Calculated properties

compound & symmetry & case & theory & remark & result \\
\hline
solute Zr at the Σ9 (111)/($\bar{1}$$\bar{1}$5) asymmetric grain boundary ([1$\bar{1}$0] tilt axis) in fcc copper & - & solute on the Cu site 1.2 Å away from the interface plane, boundary area of 1.00 nm² per solute atom & r2SCAN & this method missed its lab check & segregation energy from a substitutional site in bulk Cu (negative if bound) -0.65 eV \\
tetragonal germanium dioxide & - & pair made of nitrogen replacing oxygen and nitrogen replacing oxygen (N$_{\mathrm{O}}$–N$_{\mathrm{O}}$), global-minimum configuration found for each charge state & HSE06 & its two charges lie on unlike sites or axes; not checked against measurements & transition level above valence band (0/-1) 2.15 eV; pressure coefficient of the transition level's height above the valence band (0/-1) 4 meV/GPa; pressure coefficient of the transition level's depth below the conduction band (0/-1) 48 meV/GPa \\
reaction 2 NiCp2(g) + 3 Al(CH3)3(g) → Ni2Al3(s) + 69/14 CpH(g) + 61/14 CH4(g) & - & - & ωB97M(2) with measured sublimation enthalpies and rev-vdW-DF2's formation energy of the solid & the same calculation in ωB97M-V missed its lab check & reaction enthalpy at 298 K -2.82 eV \\
β-Si$_{3}$N$_{4}$(0001) covered with NH$_{2}$ (6.0 nm⁻²) and NH (6.0 nm⁻²) & - & band of the symmetric N-H stretch of weakly hydrogen-bonded NH2 bonded to Hf and Si (the lower in wavenumber of 2 such; one mode per cell) at the reacting site before the step N-HfCl(NH2)2* + NH3 → N-Hf(NH2)3* + HCl (earlier: HfCl4 binds at N-H and loses Cl as HCl, then NH3 replaces the grafted group's Cl with NH2, releasing HCl (twice)), 1.5 nm² per periodic cell & PBEsol & such values missed their lab check in r2SCAN+rVV10 & harmonic wavenumber 3261 cm-1 \\
diamond cubic Si & Fd-3m & Al on Si's site next to interstitial Si, net spin 1 μB at charge +2 and 0 μB at charge +1 & HSE06 + one-dimensional multiphonon theory & it has rearranged away from the named sites; other routes probably dominate; such values missed their lab check badly, and real capture can be far faster & direct multiphonon capture cross-section at 300 K (hole capture at charge +1) 3.6e-24 cm²; direct multiphonon capture cross-section at 450 K (hole capture at charge +1) 1.4e-23 cm²; direct multiphonon capture coefficient at 300 K (hole capture at charge +1) 5.6e-17 cm³/s; activation energy of the capture cross-section near 300 K (hole capture at charge +1) 0.08 eV \\
Cr on W's site in free-standing monolayer WSSe (Janus 2H) & - & - & HSE06 & - & most stable charge with Fermi level in mid gap 0.00 e; highest stable charge 0.00 e; lowest stable charge -1 e \\
orthorhombic zirconium disilicide & Cmcm & vacancy-mediated migration of rhenium, substitutional on the Zr site, bound to V_Zr, lattice parameters c < a < b & optB86b-vdW on r2SCAN geometries & not checked against measurements; an upper bound; activation energies built on it missed their lab check & migration barrier (along [100]) 4.04 eV; upper bound on the migration barrier (within the (010) plane) 4.34 eV; top of the highest hop in which the guest moves (above the lowest guest-vacancy pair) 3.49 eV \\
gallium zinc oxide (amorphous, 5 Ga per 1 Zn) & - & O atom (bonded to 1 Ga and 2 Zn; 3.36 Å from the defect) at an O vacancy holding one H (charge -1; as H on metal; the missing O was bonded to 3 Ga and 1 Zn; nearest metals Ga at 1.6 Å, Ga at 1.7 Å, Ga at 2.3 Å, Zn at 2.6 Å and Ga at 3.4 Å) & r2SCAN & not checked against measurements; a learned potential made the glass; metals trap two of the electrons; without the cell's charged background, about 0.2 eV higher per unit of positive charge; with the core hole its sign may differ & initial-state O 1s binding-energy shift (relative to its element's mean in the defect-free film) -0.46 eV; initial-state O 1s binding-energy shift (relative to the same atom without the defect) 0.10 eV \\
the reaction CH2CH2CO* → CHCH2CO* + H* on Ir(100) & - & - & rev-vdW-DF2 & not checked against measurements & reaction energy (each species adsorbed separately) -0.24 eV \\
indium zinc oxide (amorphous, 5 In per 1 Zn) & - & Zn atom (bonded to 5 O; 3.78 Å from the defect) at an O vacancy (charge +2; the missing O was bonded to 2 In and 1 Zn; nearest metals Zn at 2.3 Å, In at 2.3 Å, In at 2.5 Å, Zn at 3.0 Å and Zn at 3.1 Å) & r2SCAN & not checked against measurements; a learned potential made the glass; without the cell's charged background, about 0.2 eV higher per unit of positive charge; with the core hole its sign may differ & initial-state Zn 1s binding-energy shift (relative to its element's mean in the defect-free film) -0.05 eV; initial-state Zn 1s binding-energy shift (relative to the same atom without the defect) 0.19 eV \\
hydroxylated α-quartz SiO$_{2}$(0001) with 9.7 geminal Si–OH per nm² & - & band of the bend of OH bonded to Si (3 modes per cell) at the reacting site before the step O-H* + SiMe3(NMe2) → O-SiMe3* + HNMe2, 1.4 nm² per periodic cell & r2SCAN+rVV10 & not checked against measurements & infrared intensity (per cell, field normal to the surface) 12 km/mol \\
alpha-alumina & R$\bar{3}$c & pair made of zirconium replacing aluminum and lanthanum replacing aluminum (Zr$_{\mathrm{Al}}$–La$_{\mathrm{Al}}$), charge -1, spin 1, about C1 symmetry, nucleus: La with 8 O at 2.16 to 3.06 Å, part of the defect, 2.79 Å from the atom with the most spin & DD-PBE0 on HSE06 geometries & hardly checked against measurements for such a metal; the orbital term is left out, and may be large; the isotropic part lacks core polarization & isotropic ¹³⁹La hyperfine coupling a 41.6 MHz; axial ¹³⁹La hyperfine coupling b (A∥ = a + 2b) 12.7 MHz \\
cleavage of the FeCl$_{2}$(CO)–CO bond in gas-phase FeCl$_{2}$(CO)$_{2}$ & - & - & CCSD(T)//ωB97X-D3(BJ) & not checked against measurements & bond dissociation energy at 0 K 0.57 eV \\
cubic nickel disilicide & Fm$\bar{3}$m & vacancy-mediated migration of iridium, starting from an Ir_Si–V_Si pair, whose minimum-energy arrangement puts Ir on the Ni sublattice & PBEsol on r2SCAN geometries & not checked against measurements; may not be converged with the cell's size; the host rearranges differently round the pair and the lone vacancy & solute-vacancy binding energy (positive if they attract) -0.20 eV \\
OH-terminated m-ZrO$_{2}$($\bar{1}$11) (4.5 bridging OH nm⁻²) & - & C atom (in C3H9NOZr; bonded to 3 H and C) of the adsorbed product of the step (O)2Zr(NEtMe)2* + H2O → (O)2Zr(NEtMe)(OH)* + HNEtMe (earlier: Zr(NEtMe)4 binds at O-H and loses NEtMe as HNEtMe, then the grafted group loses NEtMe as HNEtMe to another O-H), coverage 0.75 × 10¹⁴ cm⁻² & PBEsol ΔSCF on r2SCAN+rVV10 geometries & its lab check passed, but had no case like this; the product may have lower forms & core-level C 1s binding energy (from the vacuum level of the adsorbate-free surface, calibrated to one measured line) 289.48 eV \\
orthorhombic dimolybdenum carbide & Pbcn & silver replacing molybdenum (Ag$_{\mathrm{Mo}}$), chemical potentials bounded by the elemental phases or spontaneous vacancy formation, competing compounds not considered & RPBE on r2SCAN geometries & not checked against measurements & solution energy (Mo-rich, Ag from bulk Ag) 2.84 eV; solution energy (C-rich, Ag from bulk Ag) 2.57 eV \\
O_i near the a-HfO$_{2}$/1L-WSe$_{2}$ interface & - & 0.1 Å into the monolayer WSe2 from interface 1, bonded to 1 Hf + 1 Se at charge 0, bonded to 3 Hf at charge -2 & HSE06+D3(BJ) & one site in one model; one charge is only metastable; includes a wider rearrangement of the stack; the defect moves or rebonds away from this site; not converged with the cell's size; its depth differs with its charge; this method missed its lab check & transition level above valence band of monolayer WSe2 (0/-2) -0.26 eV; transition level below conduction band of monolayer WSe2 (0/-2) 2.01 eV; transition level above valence band of amorphous HfO2 (0/-2) 2.10 eV; transition level below conduction band of amorphous HfO2 (0/-2) 3.45 eV; transition level above valence band of monolayer WSe2 (-1/-2) -1.25 eV; transition level below conduction band of monolayer WSe2 (-1/-2) 3.00 eV \\
V_O–H complex near the a-Al$_{2}$O$_{3}$/a-In$_{3}$GaZn$_{2}$O$_{8}$ interface & - & 1.3 Å into the a-Al$_{2}$O$_{3}$ from interface 1 & r2SCAN & one site in one model; the defect moves or rebonds away from this site; a lower state of another sort isn't counted; a lower structure may be missing; the passivant doesn't stay bonded at the defect; includes a wider rearrangement of the stack; not checked against measurements & binding energy (positive if bound) relative to a free H atom (Fermi level at the VBM of amorphous In3GaZn2O8) 4.70 eV; binding energy (positive if bound) relative to a free H atom (Fermi level at mid-gap of amorphous In3GaZn2O8) 4.11 eV; binding energy (positive if bound) relative to a free H atom (Fermi level at the CBM of amorphous In3GaZn2O8) 3.52 eV \\
2H-molybdenum disulfide & P6$_{3}$/mmc & nickel replacing molybdenum (Ni$_{\mathrm{Mo}}$) & HSE06 & a charge may not be stable; less sure for a partly filled d or f shell; a lower state may be missing; this method missed its lab check & transition level below conduction band (0/-1) 0.88 eV; transition level below conduction band (-1/-2) 0.07 eV; transition level below conduction band (-2/-4) 0.05 eV \\
acid dissociation [Fe(C$_{6}$H$_{5}$O$_{7}$)(H$_{2}$O)$_{3}$]⁻ ⇌ [Fe(C$_{6}$H$_{5}$O$_{7}$)(OH)(H$_{2}$O)$_{2}$]²⁻ + H⁺ in aqueous solution & - & ligand, in any protonation state: citrate & PBE0-D3(BJ)/SMD//B3LYP-D4 with 12 explicit outer waters & the same calculation in ωB97M-V/SMD missed its lab check; the method's mean absolute error on like measurements is 2.2 log units & pKa at 25 °C 9.9 \\
cubic ruthenium aluminide & Pm$\bar{3}$m & interstitial C paired with interstitial N, CsCl type structure, 108-site supercell, 3.02 Å apart, sharing 2 host neighbours, C beside 2 Al and 4 Ru, N beside 2 Al and 4 Ru & r2SCAN & not checked against measurements & binding energy (positive if they attract) -0.123 eV \\
decomposition of surface-bound SiFCH₃ to surface-bound SiCH₃ and fluorine adatom on Pt(111) & - & - & rev-vdW-DF2 & this method missed its lab check; the top lies below the separated reactants or products & activation barrier from the adsorbed reactant 1.43 eV \\
outdiffusion of atomic sulfur at the silicon/titanium-terminated TiSi(210) surface & - & axes b < c < a, 1.0 S atoms/nm², from its most stable site up to 2.15 Å deep to that on the surface & RPBE on rescaled rev-vdW-DF2 geometries & not checked against measurements; metastable, as a structure with a displaced host atom lies over 1 eV lower; the saddle leads to a state with a displaced host atom & overall barrier (without zero-point energy) 0.23 eV \\
amorphous InGaZnO_x (In/Ga/Zn molar ratio 5/1/6) & - & O atom (bonded to 1 In and 2 Zn at 1.92 to 2.11 Å), defect-free, melt-quenched sample 6 & LAK on r2SCAN geometries & such values missed their lab check; a learned potential made the glass & quadrupole coupling C_Q of ¹⁷O 4.09 MHz \\
indium zinc oxide (amorphous, 1 In per 3 Zn) & - & Zn atom (neighbours O at 1.91, 1.99 and 2.07 Å; H at 1.62 Å; nearest metal Zn at 2.74 Å; 1.62 Å from the defect) at interstitial H (charge -1; as H on metal; nearest metals Zn at 1.6 Å, Zn at 1.7 Å, Zn at 2.0 Å, Zn at 2.6 Å and Zn at 3.4 Å) & LAK on r2SCAN geometries & such values missed their lab check; a learned potential made the glass; usually not the lowest form at this charge; the sign means little, as η is near 1 & quadrupole coupling C_Q of ⁶⁷Zn 19.3 MHz; field-gradient asymmetry η 1 \\
hexagonal Ti$_{2}$AlN & P6$_{3}$/mmc & vacancy-mediated migration of lanthanum, substituting for Al, as a complex with a vacant Al site & RPBE on r2SCAN geometries & not checked against measurements; activation energies built on it missed their lab check & migration barrier (within the (001) plane) 1.13 eV; top of the highest hop in which the guest moves (above the lowest guest-vacancy pair) 1.13 eV \\
zinc-blende ZnS(110) with one H$_{2}$S per outermost Zn, two thirds intact and one third as SH + H & - & surface S atom (bonded to H and Zn, and to O of the adsorbate; donating an H bond to S; 0.2 Å below the adsorbate-free surface's top heavy atom) beside reacted atomic O (turned into OH (with H from the slab, on S)), coverage 0.82 × 10¹⁴ cm⁻² & r2SCAN ΔSCF on r2SCAN+rVV10 geometries & its lab check passed, but had no case like this; the surface is metastable, as it has a lower form; other products may be lower; less sure, as electrons probably drifted into a level that the hole pulls down & core-level S 2p3/2 binding energy (from the vacuum level of the adsorbate-free surface, calibrated to one measured line) 169.47 eV; core-level S 2p3/2 binding-energy shift (relative to the substrate's own line) 3.10 eV; final-state (screening) part of the S 2p3/2 shift (relative to the substrate's own line) 0.67 eV \\
a-Si:H with 10 at.% H (H$_{12}$Si$_{108}$ model) & - & reaction Si-H + NH3 → Si-NH2 + H2 of one molecule with one Si-H bond, one 1.5 Å Si–H bond picked for a low transition state, attacked Si bonded to H at 1.50 Å and Si at 2.35, 2.36 and 2.38 Å, leaving H bonded to 1 Si & r2SCAN on r2SCAN+rVV10 geometries & barely checked against measurements; a learned potential made the glass; other bonds change too; some cells of the glass have a lower form; probably about 0.2 eV too low, to judge by coupled cluster on molecules; the highest of 2 saddles & transition-state energy (relative to the free gas and the empty glass) 1.05 eV \\
zinc blende aluminum arsenide & F$\bar{4}$3m & oxygen replacing arsenic (O$_{\mathrm{As}}$), spin-polarized, total moment 1 μB at charge state 0 and 0 μB at charge state -1 & HSE06 & one vibration describes it poorly; such barriers missed their lab check, and real ones can be far lower & classical capture barrier from the configuration-coordinate curves (electron capture at charge 0) 0.00 eV; Marcus capture barrier (electron capture at charge 0) 0.00 eV; Marcus capture barrier (hole capture at charge -1) 0.14 eV \\
C_O with an additional H near the a-SiO$_{2}$/a-InGaZnO$_{4}$ interface, model 2 & - & 1.7 Å into the a-SiO$_{2}$ from interface 1 & HISS & one site in one model; the passivant doesn't stay bonded at the defect; includes a wider rearrangement of the stack; an unsure charge correction; the same calculation in HSE06 missed its lab check & transition level above valence band of amorphous InGaZnO4 (+4/+1) 2.07 eV \\
3C-silicon carbide & F$\bar{4}$3m & cobalt replacing silicon (Co$_{\mathrm{Si}}$), 3C polytype, charge -1, spin 2, about D2d symmetry, nucleus: C with 4 Si at 1.88 to 1.90 Å, 4.76 Å from the atom with the most spin, mean of 4 alike & HSE06 & - & isotropic ¹³C hyperfine coupling a 2.90 MHz; axial ¹³C hyperfine coupling b (A∥ = a + 2b) 0.60 MHz; net spin on the atom (in its Voronoi cell) 0.018 electrons; net s spin on the atom (in its PAW sphere) 0.002 electrons; net p spin on the atom (in its PAW sphere) 0.010 electrons \\
CCHCHCHC(a) → CHCHC(a) + CHC(a) on oxygen-precovered rhodium (211) at 5.6 O nm⁻² & - & slab cell with a surface area of 1.07 nm² & rev-vdW-DF2 & this method missed its lab check on clean surfaces' barriers; the layer rearranges into a higher form than its reference, and a lower one may exist; the search may have missed a lower arrangement of the layer & activation barrier from the adsorbed reactant 1.66 eV; reverse activation barrier from the separately adsorbed products 0.96 eV; energy of the transition state less that on the clean surface, both relative to the gas 1.10 eV \\